Computed values

compound & space group & case & theory & result \\
\hline
SiGeC2 & Cm & - & DFT (r2SCAN) & mixing energy relative to SiC and GeC in the P63mc structure 6.423 meV atom⁻¹ \\
Cu2 O4 S2 Sb2 Y1 & I4/mmm, no. 139 & neutral Sb vacancy, 44-atom simulation cell & rVV10 & N(E) within ~0.4 eV of E$_F$ 0.419 states/eV per atom \\